First-principles data

Cs3LaF6 [Ia-3], (111) surface | r2SCAN+rVV10 | E$_{surf}$: 0.3 J m⁻²
tetragonal PdRe$_{3}$Ta$_{4}$ [P4/mmm, tetragonal], (001) surface plane | r2SCAN | E$_{surf}$: 3.0 J m⁻²